crystal  system  functional  remark  result
HF-mediated Ga–O bond scission in the Ga₂O₃ model cluster Ga(OH)F(H₂O)-OGa(OH)₂(H₂O) in water  3 additional explicit waters, etchant concentration 1 mol/L, via initial coordination of the entering group to the metal  PBE0-D3(BJ)/SMD//B3LYP-D4  this method missed its lab check; the metal has fewer neighbors than in many solids, so may react far more easily than its film; the metal may hold too few waters; ωB97M-V's barriers on metals are below measured ones; forms with a further bridge, which can be much lower, were left out  Gibbs energy barrier at 25 °C (largest rise from the reactants or any minimum reached first) 33.3 kJ/mol; log10 of the Eyring rate per bond in s⁻¹ (25 °C, 1 mol/L of etchant) 7.0
the aqueous cleavage of the Si-O bond of Si(CH3)(OH)2-OSi(OH)3 (a cluster model of a low-k organosilicate) by H3PO4  3 further explicit waters, etchant at 1 mol/L, an alternative to the lowest path found, direct path with no adduct  PBE0-D3(BJ)/SMD//B3LYP-D4  this method missed its lab check  Gibbs energy barrier at 25 °C (largest rise from the reactants or any minimum reached first) 82.8 kJ/mol
cleavage of the Si–C bond in Si(CH₂SiH₃)₂(OH)-CH₂SiH₃ (model cluster for SiC or SiCO) by aqueous OH⁻  microsolvated by 3 extra waters, 1 mol/L etchant, associative route  PBE0-D3(BJ)/SMD//B3LYP-D4  this method missed its lab check  Gibbs energy barrier at 25 °C (largest rise from the reactants or any minimum reached first) 125.9 kJ/mol; log10 of the Eyring rate per bond in s⁻¹ (25 °C, 1 mol/L of etchant) -9.3
the aqueous cleavage of the Al-O bond of Al(OH)F(H2O)-OAl(OH)2(H2O) (a cluster model of Al2O3) by H2O2 (keeping its O-O bond)  3 further explicit waters, etchant at 1 mol/L, a path on which the metal first binds the new group  LC-ωPBE-D3(BJ)/SMD//B3LYP-D4  this method missed its lab check; the metal has fewer neighbors than in many solids, so may react far more easily than its film; the metal may hold too few waters; ωB97M-V's barriers on metals are below measured ones; forms with a further bridge, which can be much lower, were left out  Gibbs energy barrier at 25 °C (largest rise from the reactants or any minimum reached first) 41.9 kJ/mol; log10 of the Eyring rate per bond in s⁻¹ (25 °C, 1 mol/L of etchant) 5.5